First-principles data

Calculations on substitutional W on one Si site 2.5 Å below the Si-terminated (112) surface of tetragonal MoSi2 with RPBE on rescaled rev-vdW-DF2 geometries (remark: the same calculation in rev-vdW-DF2 missed its lab check on pure metals) yield a substitution energy of W for Si relative to bulk W and bulk Si of 2.06 eV and a solute segregation energy (zero at the corresponding site 4.4 Å deep, negative where this site is more stable) of -0.37 eV.